compound  space group  method  elastic constant (C46) [GPa]
Ba₂Sr(BO₃)₂  C2/m  r²SCAN  6.6